Computed values

Task: estimate the r2SCAN meta-GGA result for F on O's site next to a vacancy of O in anatase TiO2 (I41/amd).
Answer: E$_{bind}$ for ($\mathrm{F_{O}}$-$\mathrm{Va_{O}}$)$^{•••}$ formed from $\mathrm{F_{O}}^{•}$ + $\mathrm{Va_{O}}^{••}$ (positive if bound) -0.10 eV

Task: estimate the r2SCAN meta-GGA result for the orthorhombic scandium chromium carbide Sc$_{2}$CrC$_{3}$(010) surface (Pbam) (top layer C, then Sc).
Answer: specific surface energy 2.17 J/m²